First-principles data

| Crystal | Space group | System | Functional | Remark | Principal component of A(⁶¹Ni) with the smallest absolute value [MHz] | ⁶¹Ni principal hyperfine coupling constant of intermediate magnitude [MHz] | ⁶¹Ni principal hyperfine coupling constant (largest in magnitude) [MHz] | Core spin-polarization part of the ⁶¹Ni Fermi contact interaction [MHz] |
|---|---|---|---|---|---|---|---|---|
| wurtzite zinc oxide | P6₃mc | nickel-for-zinc substitution, charge 0, spin 1, about Cs symmetry, nucleus: Ni with 4 O at 1.96 to 1.99 Å, part of the defect and with the most spin | HSE | transition-metal guests' couplings missed their lab check; much of the isotropic part may be the PAW potential's error; the orbital term is left out, and may be large | 46.1 | 50.9 | 82.1 | 88.0 |